| compound | case | theory | remark | ⁶⁹Ga isotropic hyperfine coupling constant [MHz] | ⁶⁹Ga hyperfine tensor eigenvalue closest to zero [MHz] | intermediate-magnitude principal value of the ⁶⁹Ga hyperfine tensor [MHz] | principal ⁶⁹Ga HFCC (largest in magnitude) [MHz] |
|---|---|---|---|---|---|---|---|
| amorphous Ga2O3 (a-Ga2O3) | Ga atom (neighbours O at 1.89, 1.90, 1.93, 1.96 and 1.99 Å; nearest metal Ga at 2.94 Å; 4.72 Å from the defect) at an O vacancy (charge +1; the missing O was bonded to 3 Ga; nearest metals Ga at 1.7 Å, Ga at 1.9 Å, Ga at 2.5 Å, Ga at 3.0 Å and Ga at 3.5 Å) | HSE06 on r2SCAN geometries | not checked against measurements; a learned potential made the glass; this method's Ga and In couplings were 30 to 70% too small in two measured radicals; the isotropic part lacks core polarization; this form is never the stable one in HSE06 | 50.7 | 47.4 | 47.9 | 56.7 |